Computed values

When the etch step (*Ge)2SiF2 + F2(g) → (*Ge)SiF3 + *GeF (F2 breaking the Si-Ge back bond; once the site has reacted with 1 F2; Ge in place of two of the site's Si neighbours) on Si(100)-(2×1):F with one F on each dimer atom (surface area of 1.18 nm² per cell) is calculated with r2SCAN+rVV10, the length of the Si–F bond formed in the reaction, in the product geometry is 1.57 angstrom and the length of the Ge–F bond formed in the reaction, in the product geometry is 1.84 angstrom. We ran r2SCAN+rVV10 on the etch step (*O)3Si(CH3) + HF(g) + H2O(g) → (*O)2SiF(CH3) + *OH + H2O(g) (HF breaking the Si-O back bond, with H2O as the proton's relay) on α-cristobalite SiO2 cut along the (101) plane and hydroxylated to 4.9 Q³ Si–OH groups per nm² (simulation cell of 1.63 nm²) and found that its r(Si–F) (newly formed bond, product) is 1.61 angstrom and its r(O–H) (newly formed bond, product) is 0.96 angstrom. We ran r2SCAN+rVV10 on the etch step (*Ge)(*Si)SiF2 + HF(g) → (*Si)SiF3 + *GeH (HF breaking the Si-Ge back bond; once the site has reacted with 1 F2) on Si0.5Ge0.5(100)-(2×1), with one F on each dimer atom (at a site where one Si atom starts bonded to F at 1.59, F at 1.59, Si at 2.34, Ge at 2.38 Å, 1.22 nm² cell) (remark: one random arrangement of the alloy) and found that its length of the Si–F bond formed in the reaction, in the product geometry is 1.59 angstrom and its length of the Ge–H bond formed in the reaction, in the product geometry is 1.53 angstrom. We ran r2SCAN+rVV10 on the etch step (*N)3SiF + CHF3(g) → (*N)2SiF2 + *N(CHF2) (CHF3 breaking the Si-N back bond) on amorphous Si3N4 with 4.3 F and 4.3 NH per nm² (at the Si that starts bonded to F at 1.58, N at 1.73, N at 1.77 and N at 1.80 Å, whose 1.73 Å bond breaks, 1.16 nm² cell) (remark: its edge-sharing tetrahedra may be unusually reactive; one patch of a glass that a learned potential made; one site of one small amorphous model; the surface is metastable, as it has a lower form) and found that its r(Si–F) (newly formed bond, product) is 1.58 angstrom and its r(N–C) (newly formed bond, product) is 1.47 angstrom.